First-principles data

BiLi₂NbO₆ (space group R3, rhombohedral), biaxially strained by +3.6% in the (0001) plane | MACE-MPA-0 (machine-learned potential) | strain energy: 14.89 meV/atom | avg. in-plane stress (+ = tension): 4.978 GPa
rock-salt LaP (space group Fm-3m), -1.5% biaxial strain in the (001) plane | PET-OMAD-S (machine-learned potential) | strain energy: 7.031 meV/atom | avg. in-plane stress (+ = tension): -2.953 GPa
IrNiSi2 (space group Pmm2), +2% biaxial strain in the (001) plane | PET-OMAD-S (machine-learned potential) | strain energy: 10.07 meV/atom | avg. in-plane stress (+ = tension): 6.325 GPa
tetragonal PTO, under biaxial strain of +2% in the (001) plane, other dimensions fixed | DFT-r2SCAN | strain energy: 9.865 meV/atom | avg. in-plane stress (+ = tension): 5.668 GPa
CoGeNiSi (space group Pmm2, orthorhombic), uniaxial strain ∥ [100]: -0.75% | SevenNet-l3i5 (machine-learned potential) | strain energy: 0.109 meV/atom | uniaxial stress σ (positive in tension): -0.406 GPa
AlGaSb₂ (space group P3m1, trigonal), under biaxial strain of -1.5% in the (101̄0) plane, other dimensions fixed | DFT-PBEsol | strain energy: 5.411 meV/atom | avg. in-plane stress (+ = tension): -2.069 GPa
Rb2Sn2O3 (space group R-3m), -0.5% biaxial strain in the (0001) plane | SevenNet-0 (machine-learned potential) | strain energy: 0.295 meV/atom | avg. in-plane stress (+ = tension): -0.381 GPa
Bi2Se2Te, sheet, +1% biaxial strain in its plane | DFT (LDA) | strain energy: 1.431 meV/atom | average in-plane stress (tensile positive): 0.783 N/m
MoN₂O₂Ti (space group C2/m, monoclinic), biaxially strained by -1% in the (010) plane | DFT-PBEsol | strain energy: 3.080 meV/atom | avg. in-plane stress (+ = tension): -3.789 GPa
AlGaInN₃ (space group Imm2, orthorhombic), biaxially strained by +2.4% in the (001) plane | PET-OMat-S (machine-learned potential) | strain energy: 9.030 meV/atom | avg. in-plane stress (+ = tension): 4.543 GPa
CsI₆RbSn (space group F4̄3m, cubic), uniaxial strain ∥ [111]: +2.25% | PBEsol+D3(BJ) | strain energy: 1.714 meV/atom | uniaxial stress σ (positive in tension): 0.623 GPa
R-niobium(V) oxide, biaxially strained by -2% in the (001) plane | SevenNet-0 (machine-learned potential) | strain energy: 12.07 meV/atom | avg. in-plane stress (+ = tension): -6.438 GPa